First-principles data

According to HSE06 (partly with r2SCAN force constants) + T-matrix and Boltzmann transport, niobium at a substitutional site (NbGe) in Ge (charge state +1, off-site Nb (interstitial–vacancy-like), free-carrier scattering neglected, defect concentration 1×10²⁰ cm⁻³) (remark: the same calculation in r2SCAN missed its lab check on dopants that give free carriers; rough, as its electronic state depends on the k-points; the force constants are rough) has a lattice thermal conductivity at 300 K (with only the defect's mass change) of 64.5 W/(m K) and a lattice thermal conductivity at 300 K (with only the defect's force-constant change) of 32.9 W/(m K).